Calculated properties

## Zn2SnO4 in P4122, Re on Zn's site, on the 4a site with 6 O neighbours at a mean 2.13 Å
HSE06 results
zero phonon line (electron capture at charge +3): 2.20 eV
relaxation energy (electron capture at charge +3): 1.09 eV
mean phonon energy (electron capture at charge +3): 76 meV
lower bound on the Huang Rhys factor (electron capture at charge +3): 14.4
classical barrier to nonradiative capture (electron capture at charge +3): 0.29 eV
emission peak if radiative (electron capture at charge +3): 1.12 eV

## rhombohedral LiNbO3 in R3c, No. 161, iridium replacing niobium
DD-RSH-CAM results
remark: a charge may not be stable
zero phonon line (hole capture at charge -1): 3.22 eV
relaxation energy (hole capture at charge -1): 0.95 eV
mean phonon energy (hole capture at charge -1): 84 meV
lower bound on the Huang Rhys factor (hole capture at charge -1): 11.3
classical barrier to nonradiative capture (hole capture at charge -1): 1.36 eV
emission peak if radiative (hole capture at charge -1): 2.27 eV

## LiNbO3-type LiO3Ta, cerium replacing lithium
HSE06 results
remark: a less sure level; not checked against measurements
zero phonon line (hole capture at charge +2): 2.87 eV
relaxation energy (hole capture at charge +2): 1.02 eV
mean phonon energy (hole capture at charge +2): 69 meV
lower bound on the Huang Rhys factor (hole capture at charge +2): 14.8
classical barrier to nonradiative capture (hole capture at charge +2): 0.84 eV
emission peak if radiative (hole capture at charge +2): 1.85 eV

## ordered Ga0.875Al0.125As in F-43m, No. 216, rhodium replacing aluminum, alloy with an ordered atomic arrangement
r2SCAN with HSE06 band edges results
remark: a lower state may be missing
zero phonon line (hole capture at charge -1): 0.88 eV
relaxation energy (hole capture at charge -1): 0.10 eV
mean phonon energy (hole capture at charge -1): 24 meV
lower bound on the Huang Rhys factor (hole capture at charge -1): 4.2
classical barrier to nonradiative capture (hole capture at charge -1): 1.46 eV
emission width at 300 K (hole capture at charge -1): 0.18 eV